Hf$_2$V$_3$Mn (space group R$\bar{3}$m) | MACE-MPA-0 (machine-learned potential) (remark: without LO-TO splitting) | highest phonon wavenumber at q = 0 (without LO–TO splitting) 226 cm⁻¹
RbK₂LaBr₆ (space group R3), (0001)-plane biaxial strain: -1% | r²SCAN+D3(BJ) | computed bandgap energy 4.58 eV
Mo$_4$Al$_3$Pt (space group Fmm2) | HSE06 | computed bandgap energy 0.00 eV
BaCa$_3$Zn$_4$Ge$_4$ (space group C2/m) | LDA | N(E) within ~0.4 eV of E$_F$ 0.272 states/eV per atom
RbBrF$_2$ (space group P6$_3$/mmc), under biaxial strain of +2% in the (0001) plane | LDA (remark: without LO-TO splitting) | highest phonon wavenumber at q = 0 (without LO–TO splitting) 527 cm⁻¹
Ti$_2$GeSi$_3$ (space group C2) | r²SCAN+rVV10 | N(E) within ~0.2 eV of E$_F$ 0.349 states/eV per atom
MgSc$_3$O (space group Pm$\bar{3}$m), +4.5% [110]/[001] shear strain | HSE06 | computed bandgap energy 0.00 eV
ScTaO$_4$ (space group C2/m) | PBEsol | enthalpy of formation -3.24 eV per atom
MgCd$_2$ZnSe$_4$ (space group P$\bar{4}$2m) | PBEsol | c$_{13}$ 46.60 GPa | c$_{33}$ 65.94 GPa | c$_{44}$ 25.38 GPa | VRH Poisson's ratio 0.352 | polycrystalline longitudinal sound velocity 3.919 km s⁻¹ | polycrystalline shear wave velocity 1.874 km s⁻¹
Mo$_2$Zn (space group P$\bar{3}$m1), with the lattice vectors of Mo$_2$Al | HSE03 | computed bandgap energy 0.00 eV
BaAu (space group P63/mmc) | SG4 | Θ$_D$ (elastic) 143.4 K
hexagonal La$_2$O$_3$ (space group P$\bar{3}$m1), +1.2% [0001]/[11$\bar{2}$0] shear strain | GW (G0W0@r²SCAN) | computed bandgap energy 5.67 eV [measured: unstrained La2O3 (P-3m1): band gap = 5.4 eV]
Ca$_3$Sn$_2$PbS$_6$ (space group C2/m) | HSE06 (remark: doubtful: the gap is so narrow that the bands may be inverted) | electron band mass 0.08 m_0
Pb₃STeSe (space group Cmcm) | evGW0@r²SCAN | computed bandgap energy 0.62 eV
PbTe (space group P6$_3$/mmc), [11$\bar{2}$0] axis strained uniaxially by -0.8% | GAM | computed bandgap energy 0.25 eV [measured: unstrained PbTe (cubic, Fm-3m): band gap = 0.31 eV (298 K)]
Ba$_2$As$_2$O$_7$ (space group Imma) | PBEsol | compression modulus 138 GPa
CaGe2O5 (space group P-1) | PBEsol | mean high-frequency relative permittivity 3.899 | n$_∞$ (orientational average) 1.975
NaLiSe$_2$ (space group P$\bar{6}$m2) | TPSS | N(E) within ~0.2 eV of E$_F$ 0.247 states/eV per atom | ⟨v$_F$⟩ 3.264 10⁵ m/s
BaAuSn (space group Imm2) | r2SCAN (remark: doubtful: two programs disagree under PBEsol) | volume per atom 29.4 Å³ per atom
In$_7$Sn$_2$ (space group P$\bar{3}$1m), (11$\bar{2}$0)-plane biaxial strain: +1.6%, cell clamped out of plane | WC (remark: doubtful) | N(E) within ~0.2 eV of E$_F$ 0.465 states/eV per atom
AgCu$_2$VSe$_4$ (space group P$\bar{4}$2m) | BLYP | enthalpy of formation -0.46 eV per atom
YSeI (space group Pmmn), -2% biaxial strain in the (001) plane | rVV10 | wavenumber of the lowest-lying optical phonon at the Brillouin zone centre (negative if imaginary) 39.53 cm⁻¹
Ga$_2$Al$_2$PAs$_3$ (space group Amm2) | GW (G0W0@HSE06) | computed bandgap energy 2.04 eV
SbSeCl (space group C2/m), (100)-plane biaxial strain: +3%, cell clamped out of plane | r²SCAN+D3(BJ) | energy difference ΔE with respect to the unstrained lattice 8.084 meV atom⁻¹ | average of the two in-plane principal stresses (tension taken as positive) 1.456 GPa